DFT results

r2SCAN run on low-density amorphous InGaZnO4 (5.53 g/cm³), Zn atom (neighbours O at 1.94, 1.99, 2.04 and 2.35 Å; nearest metal Ga at 2.96 Å; 6.34 Å from the defect) at an O vacancy holding one H (charge 0; as H on metal; the missing O was bonded to 1 In, 2 Ga and 1 Zn; nearest metals Ga at 1.8 Å, In at 2.5 Å, Ga at 2.6 Å, Zn at 2.6 Å and Zn at 3.3 Å) (remark: a learned potential made the glass; it may ionize in a larger cell; this form is never the stable one in HSE06) finished: net s spin on the atom (in its PAW sphere) = 0.004 electrons, net p spin on the atom (in its PAW sphere) = 0.000 electrons, net d spin on the atom (in its PAW sphere) = 0.001 electrons